{"formula": "gas-phase protolysis MgCp2 + HCl → MgCpCl + CpH", "xc": "transition-state theory with Eckart tunneling on ωB97M-V//ωB97X-D3(BJ)", "remark": "this method missed its lab check on rates; a lower saddle may exist", "log10 of the fraction of collisions leading to reaction at 100 °C (high-pressure limit)": -6.3, "log10 of the fraction of collisions leading to reaction at 200 °C (high-pressure limit)": -5.6, "log10 of the fraction of collisions leading to reaction at 300 °C (high-pressure limit)": -5.1, "log10 of the fraction of collisions leading to reaction at 400 °C (high-pressure limit)": -4.8}
{"formula": "the gas-phase protolysis Sn(CH3)4 + PH3 → Sn(CH3)3(PH2) + CH4", "xc": "transition-state theory with Eckart tunneling on ωB97M-V//ωB97X-D3(BJ)", "remark": "this method missed its lab check on rates", "log10 of the fraction of collisions leading to reaction at 100 °C (high-pressure limit)": -35.8, "log10 of the fraction of collisions leading to reaction at 200 °C (high-pressure limit)": -29.1, "log10 of the fraction of collisions leading to reaction at 300 °C (high-pressure limit)": -24.6, "log10 of the fraction of collisions leading to reaction at 400 °C (high-pressure limit)": -21.4}